First-principles data

Calculations on BaNi2Ge (space group Pmmn) with r2SCAN (remark: without LO-TO splitting) yield a highest zone-center phonon of 289 cm⁻¹. With r2SCAN+rVV10, we obtain for Cu2BeSnTe4 (space group I-4) (remark: without LO-TO splitting) a highest zone-center phonon of 431 cm⁻¹. Calculations on rhombohedral bismuth gold sulfide (BiAuS₂) (space group R3̄m) with r2SCAN+rVV10 (remark: without LO-TO splitting) yield a highest zone-center phonon of 398 cm⁻¹. Calculations on monoclinic Ag₂Cr₂O₇ (silver(I) dichromate) (space group C2/m) with r2SCAN (remark: without LO-TO splitting) yield a highest zone-center phonon of 937 cm⁻¹. With r2SCAN, we obtain for cubic Ba₂MgSeO₆ (space group Fm3̄m) (remark: without LO-TO splitting) a highest zone-center phonon of 669 cm⁻¹. Calculations on hexagonal magnesium cobalt phosphide (MgCo₆P₄) (space group P6̄m2) with r2SCAN (remark: without LO-TO splitting) yield a highest zone-center phonon of 454 cm⁻¹. With r2SCAN, we obtain for orthorhombic CaCTeO₅ (space group Pbca) (remark: without LO-TO splitting) a highest zone-center phonon of 1559 cm⁻¹. With r2SCAN+U, we obtain for trigonal nickel uranium oxide (NiU₂O₆) (space group P321) (remark: without LO-TO splitting) a highest zone-center phonon of 740 cm⁻¹.